Within MACE-MPA-0 (machine-learned potential), Ba$_2$Ga$_2$TaNbO$_{10}$ (No. 2) is found to have an average volume per atom of 15 Å³ per atom.